{"compound": "InSb (indium antimonide)", "system": "Ca_In", "method": "HSE06", "Ca–Sb nearest-neighbour bond length for charge 0 [Å]": 2.98, "off-centre displacement of the Ca atom at charge 0 [Å]": 0.78, "Ca–Sb nearest-neighbour bond length for charge -1 [Å]": 3.02, "off-centre displacement of the Ca atom at charge -1 [Å]": 2.37}